NaAgClBr (R3m, No. 160), +1% biaxial strain in the (0001) plane; PBE; unit-cell parameter a 4.185 angstrom; unit-cell edge length c 19.46 angstrom; volumetric mass density 4.156 g/cm3; mean nearest-neighbour (NN) spacing 2.853 angstrom; shortest Br–neighbor distance in the first coordination shell 2.870 angstrom; longest Br bond length in the first coordination shell 3.043 angstrom
Ge3Si3N8 (R3, No. 146), -4.5% biaxial strain in the (0001) plane; PBEsol; unit-cell parameter a 8.950 angstrom; unit-cell edge length c 5.901 angstrom; volumetric mass density 5.041 g/cm3; mean nearest-neighbour (NN) spacing 1.730 angstrom; shortest N–neighbor distance in the first coordination shell 1.709 angstrom; longest N bond length in the first coordination shell 1.830 angstrom